DFT results

* hydroxylated Al<sub>2</sub>O<sub>3</sub>(0001) of the α phase, with 15.3 bridging OH groups per nm², reaction O-H* + LaCp3 → O-La(C5H5)2* + CpH (first ligand exchange), cell area 1.37 nm²: r²SCAN+rVV10 (remark: a ligand has slipped in that state) ZPE correction to E<sub>ads</sub> (before reaction) -0.01 eV
* amorphous 5:1:6 indium-gallium-zinc oxide, H atom (of a hydroxyl; nearest O at 0.974 and 2.00 Å; its O has Ga at 1.96 Å (which has 5 O), In at 2.18 Å (6 O), Zn at 2.33 Å (5 O)) at interstitial H (charge -1; as a hydroxyl; nearest metals Zn at 2.4 Å, Zn at 2.4 Å, Zn at 2.4 Å, Ga at 2.6 Å and In at 2.7 Å): HSE06 on r²SCAN geometries (remark: such values missed their lab check, which had only other elements; a learned potential made the glass; it may ionize in a larger cell; metals trap two of the electrons, and in HSE06 such forms are almost never as stable as charge +1; includes a lasting rearrangement of the glass) C_Q(²H) 0.264 MHz, EFG tensor asymmetry 0.04